Computed values

| formula | case | functional | shortest bond length between an Co atom of the adsorbate and an Y atom of the surface [Å] | shortest bond length between an C atom of the adsorbate and an Y atom of the surface [Å] | shortest bond length between an O atom of the adsorbate and an Y atom of the surface [Å] | shortest bond length between an C atom of the adsorbate and an O atom of the surface [Å] | largest Δd(Co-C) on adsorption [Å] | largest Δd(C-O) on adsorption [Å] |
|---|---|---|---|---|---|---|---|---|
| CoCp(CO)2 adsorbed on fluorinated bixbyite Y2O3(111), with 3.1 bridging F per nm² | non-dissociative adsorption, θ = 0.52 nm⁻² | r2SCAN+rVV10 | 3.13 | 2.73 | 2.35 | 1.36 | 0.152 | 0.088 |